Computed values

DFT (PBE) gives the (1 0 0) facet of TiGeSi (Fdd2, orthorhombic) (film 7.3 angstroms in thickness) a computed E_gap of 0.00 eV.
PBE+D3(BJ) gives V₂TaAsS₆ (Cm, monoclinic) a computed E_gap of 0.00 eV.